DFT results

[r2SCAN meta-GGA] Fe1 Ir1 P1 (Pnma, No. 62): net magnetic moment μ = 0.77 μB/atom
[r2SCAN meta-GGA] CaCrSb (P4/nmm): volume = 24.8 Å^3/atom
[HSE06 hybrid DFT] Lu1 Se2 (P2_1/c, No. 14): calculated smallest direct band-gap energy E_g,dir = 1.61 eV
[r2SCAN meta-GGA] Cs2NiO3 (Immm): ρ_calc = 4.93 g cm⁻³, decomposition energy (negative if stable) = 176 meV atom⁻¹, cohesive energy per atom = 3.52 eV per atom, density of states at the Fermi level = 0.38 per eV per atom
[r2SCAN meta-GGA] Fe2 S3 V1 (C2/c, No. 15): volume = 15.2 Å^3/atom
[r2SCAN+U+V] B2 F2 Fe1 O3 (P2/c, No. 13), element: Fe: average Hubbard interaction ⟨U⟩ by the linear-response (LR) method at the r2SCAN level = 6.09 eV, average metal–ligand intersite Hubbard V from linear response (r2SCAN) = 0.79 eV
[r2SCAN meta-GGA] Al1 B1 Ba1 O4 (P3, No. 143): net magnetic moment μ = 0.00 μB/atom
[r2SCAN+U] Co2 Cs3 O5 (C2/m, No. 12): calculated smallest direct band-gap energy E_g,dir = 1.69 eV
[r2SCAN meta-GGA] Y3Ag3Ga8 (Immm): volume = 18.8 Å^3/atom
[r2SCAN meta-GGA] Al1 Cl2 K1 S1 (Ima2, No. 46): calculated band gap = 4.35 eV
[r2SCAN+U] Co1 Cs4 O6 Ti1 (Amm2, No. 38): E_form = -1.97 eV per atom
[r2SCAN+rVV10] K1 Ni5 Sb2 (R-3m, No. 166): volume = 17.9 Å^3/atom